r2SCAN+U run on CaCrB3O7 in Cmme, T/K = 300 finished: median free path (heat carriers) = 24 nm, median speed (heat carriers) = 5.0 km/s, median lifetime (heat carriers) = 4.7 ps
r2SCAN+U run on MoPO4 in Cmcm, at 300 K finished: cubic forces at classical thermal displacements percent of harmonic = 13, four phonon percent of heat carrying phonons scattering = 5, tunnelling percent of conductivity = 1
r2SCAN run on Pt2NiGe in Fmmm finished: mean on site force constant (Pt) = 163 N/m, mean on site force constant (Ni) = 115 N/m, mean on site force constant (Ge) = 126 N/m
r2SCAN run on ScNi4Cd in F-43m finished: highest phonon energy = 42 meV
r2SCAN run on CuZn2AlSe4 in I-42m finished: rms displacement at 298 K (Se, c) = 0.095 Å, rms displacement at 298 K (Se, perpendicular to c) = 0.094 Å
HSE06 + spin-orbit coupling run on AlSiS in R-3m, electrons finished: Seebeck coefficient at 600 K (doping 1e+18 per cm³) = -630 μV/K, Seebeck coefficient at 600 K (doping 1e+19 per cm³) = -432 μV/K, Seebeck coefficient at 600 K (doping 1e+20 per cm³) = -238 μV/K, Seebeck coefficient at 600 K (doping 1e+21 per cm³) = -76 μV/K
r2SCAN+U+rVV10 run on molybdenum tribromide in P63/mcm, T/K = 300 finished: median free path (heat carriers) = 16 nm, median speed (heat carriers) = 2.2 km/s, median lifetime (heat carriers) = 6.7 ps
r2SCAN+rVV10 and r2SCAN run on ordered In0.75Al0.25As in P-43m finished: largest shear thickness coupling k2 = 0.0 %, largest clamped film e31f = 0.05 C/m², largest harvesting figure = 0 GPa
r2SCAN+U run on Sr6NiRu2O12 in C2/m, T/K = 300 finished: lattice thermal conductivity = 3.5 W/(m K), isotopically pure lattice thermal conductivity = 3.5 W/(m K), lattice thermal conductivity in 100 nm grains = 2.6 W/(m K), lattice thermal diffusivity = 1.4 mm²/s, isochoric heat capacity = 2.49 MJ/(m³ K), heat capacity weighted anharmonic linewidth percent of frequency = 2.8
HSE06 + spin-orbit coupling run on copper zinc germanium selenide in I-4, holes finished: Seebeck coefficient at 300 K (doping 1e+18 per cm³) = 468 μV/K, Seebeck coefficient at 300 K (doping 1e+19 per cm³) = 280 μV/K, Seebeck coefficient at 300 K (doping 1e+20 per cm³) = 131 μV/K, Seebeck coefficient at 300 K (doping 1e+21 per cm³) = 53 μV/K
r2SCAN + spin-orbit coupling run on KNaNdTaO5 in P4/nmm, electron transport finished: highest power factor over relaxation time (300 K) = 4.3 ×10¹⁰ W/(m K² s), highest power factor over relaxation time (600 K) = 11 ×10¹⁰ W/(m K² s), highest power factor over relaxation time (900 K) = 18 ×10¹⁰ W/(m K² s)
HSE06 + spin-orbit coupling run on ferroelectric orthorhombic zirconia, holes finished: Seebeck coefficient at 900 K (doping 1e+18 per cm³) = 820 μV/K, Seebeck coefficient at 900 K (doping 1e+19 per cm³) = 622 μV/K, Seebeck coefficient at 900 K (doping 1e+20 per cm³) = 425 μV/K, Seebeck coefficient at 900 K (doping 1e+21 per cm³) = 238 μV/K
r2SCAN run on Pt2AlCrO8 in Immm, T/K = 600 finished: median free path (heat carriers) = 38 nm, median speed (heat carriers) = 3.8 km/s, median lifetime (heat carriers) = 10 ps
HSE06 run on Y2B3C2 in Cmmm, B 1s core level finished: binding energy from the Fermi level = 187.74 eV
HSE06 + spin-orbit coupling run on 1T-hafnium diselenide, electron transport finished: highest power factor over relaxation time (300 K) = 27 ×10¹⁰ W/(m K² s), highest power factor over relaxation time (600 K) = 74 ×10¹⁰ W/(m K² s), highest power factor over relaxation time (900 K) = 120 ×10¹⁰ W/(m K² s)
r2SCAN + spin-orbit coupling run on stannum indium sulfide in R3m, electron transport (remark: The undoped crystal's own electrons and holes change the coefficient by 10 μV/K or more up to 10¹⁸ per cm³ at 900 K, and the second set's often at heavier doping and lower temperature too. Those values hang on the gap, and on giving electrons and holes the same relaxation time. r2SCAN usually makes a gap too narrow. HSE06 gives these bands a gap of 1.26 eV) finished: Seebeck coefficient at 900 K (doping 1e+18 per cm³) = -337 μV/K, Seebeck coefficient at 900 K (doping 1e+19 per cm³) = -222 μV/K, Seebeck coefficient at 900 K (doping 1e+20 per cm³) = -85 μV/K